Crystal & Space group & Method & Remark & ΔH_f [eV atom⁻¹] \\
\hline
Hf3N & R-3c & DFT-LDA & doubtful: it includes the strain energy of another functional's geometry & -1.14 \\